- Sr2TiRuO6 (strontium titanium ruthenium oxide) [Fm-3m, cubic]: PET-OMat-S (machine-learned potential) volume 12.3 Å³ per atom
- Ge2SiC [R3m, rhombohedral]: HSE volume 16.1 Å³ per atom
- Mn2Ni3AlS8 (manganese nickel aluminum sulfide) [R-3m, rhombohedral]: GGA-PBEsol volume 15.5 Å³ per atom
- intermetallic LaNi [Cmcm, orthorhombic]: CHGNet 0.3.0 (machine-learned potential) volume 23.0 Å³ per atom
- BaCa5ZrO8 [Immm]: HSE volume 15.6 Å³ per atom
- CsTlRuF6 [F-43m]: GGA-PBEsol volume 18.6 Å³ per atom
- Ti2W2Co2NiPt [Cmmm, orthorhombic], +0.5% biaxial strain in the (001) plane: GGA-PBEsol volume 13.3 Å³ per atom
- HfMnC (hafnium manganese carbide) [P-62m, hexagonal]: r²SCAN volume 11.1 Å³ per atom
- KVHFI2 [Pmmm]: GGA-PBEsol volume 23.9 Å³ per atom
- Ag2MgGeSe2Te2 [P1]: PET-MAD-S 1.6 (machine-learned potential) volume 29.1 Å³ per atom
- NiPtAl2 [P4/mmm]: LDA volume 12.8 Å³ per atom
- Zr2Te (zirconium telluride) [Cmcm, orthorhombic], +1.5% biaxial strain in the (010) plane: GGA-PBEsol volume 21.9 Å³ per atom